Crystal & Case & Method & Remark & Infrared intensity (per cell, field normal to the surface) [km/mol] \\
\hline
α-cristobalite SiO$_{2}$(101) slab bearing 4.9 single silanols (≡Si-OH) per square nanometer of surface & band of the O-H stretch of OH bonded to Sn (one mode per cell) at the reacting site after the step Sn-O-H* + HfCl4 → Sn-O-HfCl3* + HCl (earlier: SnCl4 binds at O-H and loses Cl as HCl, then H2O replaces the grafted group's Cl with OH, releasing HCl (three times)), simulation cell of 1.6 nm² & DFT-PBEsol & not checked against measurements; the product may have lower forms & 13 \\